Computed values

According to r2SCAN+rVV10, monoclinic Sr4PtI4 (C2/m, no. 12) has a nearest-neighbour bond length d(Sr–Pt) of 2.98 angstrom and a nearest-neighbour bond length d(Sr–I) of 3.34 angstrom. According to r2SCAN+rVV10, cubic Sr3AsN (Pm-3m, no. 221) has a shear modulus G of 43.8 GPa, an E of 103 GPa, a ν of 0.18, a mass per unit volume of 4.49 g/cm3, a K of 54.0 GPa and a universal elastic anisotropy index of 0.15. At the r2SCAN+rVV10 level, Rb3Y3ZrTe8 (R-3m) shows a nearest-neighbour bond length d(Zr–Te) of 2.96 angstrom, a nearest-neighbour bond length d(Y–Te) of 3.07 angstrom and a nearest-neighbour bond length d(Rb–Te) of 3.60 angstrom. According to r2SCAN meta-GGA, MnRu2Zn (P4/mmm) has a spectral reflectance R(λ) at 450 nm of 58 %, a spectral reflectance R(λ) at 550 nm of 59 %, a spectral reflectance R(λ) at 633 nm of 63 % and a spectral reflectance R(λ) at 650 nm of 65 %. At the r2SCAN meta-GGA level, monoclinic RbGdBeF6 (P21/m, no. 11) shows a number of electrons in occupied 2p states per F atom of 5.6 and an occupied F 2p band center relative to the valence band maximum of -1.53 eV. At the r2SCAN+rVV10 level, tetragonal Tl2NbO3F (I4mm, no. 107) shows a hull distance of 0.0 meV per atom, an energy of cohesion of 5.22 eV per atom, a mass per unit volume of 8.15 g/cm3 and an energy of formation including the spin-orbit interaction of -2.182 eV per atom. According to r2SCAN meta-GGA, La2Mg6Ge3 (P-62m) has a solar absorptance of an opaque sample of 44 %, a luminous transmittance of a 10 nm thick film of 19 %, a spectral width of the hyperbolic regime of 0.00 eV and a mean interband ε″ (800–2500 nm) of 23. At the r2SCAN+U level, triclinic MnVO3 (P-1, no. 2) shows an electron effective mass m_e* (12° off the b-axis) of 3.9 mₑ, a m_e* at 18° from [1−11] of 10 mₑ and an electron mass in a direction 21° away from the perpendicular to the b–c plane of 24 mₑ.